Calculated properties

At the r²SCAN on r²SCAN+rVV10 geometries level, a free-standing (101) film of 6 cation layers cut from tetragonal (P42/nmc) ZrO2 (indexed on a 3.6 × 3.6 × 5.2 Å cell, with 2 H2O taken up on each face, doped with 2 Y for Zr and 1 O vacancy per 45 Å² cell, dopants in the middle layers) (remark: not checked against measurements; sensitive to the arrangement of H) shows a magnitude of the change on doping in the vacuum-level step of 0.38 eV.
According to LDA on r²SCAN+rVV10 geometries, an unsupported (101) nanosheet comprising 6 cationic layers of t-ZrO2 (P42/nmc) (indexed on a 3.6 × 3.6 × 5.2 Å cell, with 2 H2O taken up on each face, doped with 1 Al for Zr and 1 interstitial H per 45 Å² cell, dopants in the middle layers) (remark: not checked against measurements; the doped film is only metastable; sensitive to the arrangement of H) has a magnitude of the change on doping in the vacuum-level step of 0.11 eV.
At the PBEsol on r²SCAN+rVV10 geometries level, a freestanding (-111)-oriented monoclinic HfO2 (P21/c) thin film with a thickness of 6 cation layers (each face with 2 H2O taken up, 2 Al-for-Hf substitution plus 1 O vacancy per 44 Å² cell, dopants in the slab center) (remark: not checked against measurements; sensitive to the arrangement of H) shows a magnitude of the change on doping in the vacuum-level step of 0.04 eV.